Computed values

A surface Ta atom (bonded to 10 Ta, and to Si of the adsorbate; level with the adsorbate-free surface's top heavy atom) beside reacted SiF4 (split into F3Si (on Ta) and F (on Ta)) on Ta(110) (clean surface) (adsorbate coverage of 0.81 per nm²) was studied in r2SCAN on r2SCAN+rVV10 geometries (remark: other products may be lower), where its ground-state Bader charge of Ta equals 0.05 e and its Bader charge on core-ionised Ta, counting the hole's positive charge equals -0.74 e.